Calculated properties

MACE-MPA-0 (machine-learned potential) run on AlInNSb [P3m1, trigonal], neutral indium monovacancy, 36-atom cell, chemical potentials of the pure elements finished: defect formation enthalpy ΔHf = 0.91 eV
PET-OMat-S (machine-learned potential) run on As₄La₂Pt₃Ru [P4̄m2, tetragonal], neutral arsenic monovacancy (site 2 of 3), 30-atom cell, chemical potentials of the pure elements finished: defect formation enthalpy ΔHf = 0.51 eV
vdW-DF2 run on BeZn3S2Se2 [Cmm2], neutral Zn vacancy (site 2 of 2), 32-atom cell, from the pure elements finished: defect formation enthalpy ΔHf = 3.26 eV
r²SCAN+rVV10 run on Cd₂Rb₂SSe₂ [C2/m, monoclinic], neutral sulfur on the selenium site, 28-atom cell, chemical potentials of the pure elements (remark: doubtful: it includes the strain energy of another functional's geometry) finished: defect formation enthalpy ΔHf = -0.05 eV
rMS-RPBEl run on IrCoPbO6 [P312], neutral Pb interstitial, 27-atom cell, from the pure elements (remark: doubtful: it includes the strain energy of another functional's geometry) finished: defect formation enthalpy ΔHf = 1.09 eV
SevenNet-0+D3(BJ) (machine-learned potential) run on TiBr₂ (titanium dibromide) [C2/m, monoclinic], neutral bromine monovacancy (site 2 of 2), Ti-rich limit, 36-atom supercell finished: defect formation enthalpy ΔHf = 1.12 eV
DFT-PBEsol run on Ti2IrNiCu2Al2 [P-4m2], neutral Al-on-Ir antisite, 32-atom cell, from the pure elements finished: defect formation enthalpy ΔHf = 1.69 eV
hybrid DFT (HSE06) run on Ag2SbBS4 [Pmn21], neutral B-on-S antisite (site 1 of 3), 32-atom cell, from the pure elements (remark: doubtful: it includes the strain energy of another functional's geometry) finished: defect formation enthalpy ΔHf = 3.75 eV
hybrid DFT (HSE06) run on AuKS₃ [C2/c, monoclinic], neutral potassium monovacancy, 30-atom cell, chemical potentials of the pure elements (remark: doubtful: it includes the strain energy of another functional's geometry) finished: defect formation enthalpy ΔHf = 3.52 eV
r²SCAN+rVV10 run on LaNi₁₀Sc [Pmmm, orthorhombic], neutral nickel monovacancy (site 1 of 5), 24-atom cell, chemical potentials of the pure elements (remark: doubtful: it includes the strain energy of another functional's geometry) finished: defect formation enthalpy ΔHf = 1.84 eV
optPBE-vdW run on CuO₇Rb₄Si₂ [P1̄, triclinic], neutral oxygen monovacancy (site 3 of 4), 28-atom cell, chemical potentials of the pure elements (remark: doubtful: it includes the strain energy of another functional's geometry) finished: defect formation enthalpy ΔHf = 5.52 eV
DFT (r2SCAN) run on As₂Ba₂Ca₂O [I4/mmm, tetragonal], neutral calcium on the barium site, 35-atom cell, chemical potentials of the pure elements finished: defect formation enthalpy ΔHf = 0.22 eV
PET-OMat-S (machine-learned potential) run on Ni₂Pt₃Y [P6/mmm, hexagonal], neutral hydrogen in an interstitial position, 36-atom cell, chemical potentials of the pure elements finished: defect formation enthalpy ΔHf = 0.39 eV
hybrid DFT (HSE06) run on TiSiC2 [P-4m2], neutral Ti-on-Si antisite, 32-atom cell, from the pure elements (remark: doubtful: it includes the strain energy of another functional's geometry) finished: defect formation enthalpy ΔHf = 0.19 eV
SevenNet-l3i5 (machine-learned potential) run on CsHgBiF6 [P312], neutral F interstitial, 27-atom cell, from the pure elements (remark: doubtful) finished: defect formation enthalpy ΔHf = -1.77 eV
DFT-PBEsol run on TaW2Mo3C3 [Cm], neutral C vacancy (next to 2 Mo, 2 Ta and 2 W), 27-atom cell, from the pure elements finished: defect formation enthalpy ΔHf = 1.28 eV
DFT-PBEsol run on ordered In₀.₅Al₀.₅As₀.₆₂₅Sb₀.₃₇₅ [Cm, monoclinic], neutral antimony on the indium site (site 3 of 4), 32-atom cell, chemical potentials of the pure elements (remark: doubtful: it relaxed to a cell whose proportions differ from the given one's by over 8%) finished: defect formation enthalpy ΔHf = 1.47 eV
hybrid DFT (HSE06) run on ordered Na₀.₅Li₀.₅BeP [P3̄m1, trigonal], neutral sodium monovacancy, 54-atom cell, chemical potentials of the pure elements (remark: doubtful: it includes the strain energy of another functional's geometry) finished: defect formation enthalpy ΔHf = 2.64 eV
r²SCAN+rVV10 run on In7GaP5As3 [P3m1], neutral P vacancy (site 3 of 5), 48-atom cell, from the pure elements finished: defect formation enthalpy ΔHf = 2.80 eV
rev-vdW-DF2 run on InIr₂SiSr₂ [P4mm, tetragonal], neutral strontium monovacancy (9-fold site), 24-atom cell, chemical potentials of the pure elements (remark: doubtful: it includes the strain energy of another functional's geometry) finished: defect formation enthalpy ΔHf = 1.68 eV
DFT (r2SCAN) run on GeS (germanium monosulfide) [Amm2, orthorhombic], neutral germanium on the sulfur site (4-fold site), Ge-rich limit, 24-atom supercell (remark: doubtful: it includes the strain energy of another functional's geometry) finished: defect formation enthalpy ΔHf = 1.90 eV
hybrid DFT (HSE06) run on ordered Mg₀.₅Hg₀.₅Se [Pmn2₁, orthorhombic], neutral magnesium monovacancy, 32-atom cell, chemical potentials of the pure elements (remark: doubtful: it includes the strain energy of another functional's geometry) finished: defect formation enthalpy ΔHf = 5.69 eV
PET-OMAD-S (machine-learned potential) run on GaIr₂Zn [Fm3̄m, cubic], neutral gallium monovacancy, 32-atom cell, chemical potentials of the pure elements finished: defect formation enthalpy ΔHf = 3.46 eV
PET-MAD-S 1.6 (machine-learned potential) run on C₃Nb₅W [P3m1, trigonal], neutral niobium on the tungsten site, 36-atom cell, chemical potentials of the pure elements finished: defect formation enthalpy ΔHf = -0.87 eV
SevenNet-0 (machine-learned potential) run on FeNi₃Pt₄ [I4/mmm, tetragonal], neutral iron monovacancy, 32-atom cell, chemical potentials of the pure elements finished: defect formation enthalpy ΔHf = 0.74 eV
r²SCAN+rVV10 run on Cs₂HfLi₂Se₄ [C222, orthorhombic], neutral oxygen in an interstitial position, 36-atom cell, chemical potentials of the pure elements (remark: doubtful: it includes the strain energy of another functional's geometry) finished: defect formation enthalpy ΔHf = -1.49 eV
PET-OMAD-S (machine-learned potential) run on Ti9VSi6 [P312], neutral Ti interstitial, 32-atom cell, from the pure elements finished: defect formation enthalpy ΔHf = 2.13 eV
hybrid DFT (HSE06) run on CuO (cupric oxide) [I4/m, tetragonal], neutral copper monovacancy, O-rich limit, 32-atom supercell (remark: doubtful: it includes the strain energy of another functional's geometry) finished: defect formation enthalpy ΔHf = 0.01 eV
DFT (r2SCAN) run on ordered Mg₀.₈₇₅Zn₀.₁₂₅ [P3m1, trigonal], neutral zinc monovacancy, Mg-rich limit, 72-atom supercell finished: defect formation enthalpy ΔHf = 0.89 eV
vdW-DF3-opt2 run on ordered MoS₀.₅Se₁.₂₅Te₀.₂₅ [Pm, monoclinic], neutral selenium on the sulfur site (site 2 of 2), 24-atom cell, chemical potentials of the pure elements (remark: doubtful: it includes the strain energy of another functional's geometry) finished: defect formation enthalpy ΔHf = 0.53 eV
DFT (r2SCAN) run on AlCaSiZn₂ [I4̄m2, tetragonal], neutral zinc on the silicon site, 25-atom cell, chemical potentials of the pure elements finished: defect formation enthalpy ΔHf = -0.15 eV
r²SCAN+D3(BJ)-ATM run on IrO₄Ti [Pmn2₁, orthorhombic], neutral oxygen monovacancy (next to 2 Ir and 1 Ti), 48-atom cell, chemical potentials of the pure elements finished: defect formation enthalpy ΔHf = 3.66 eV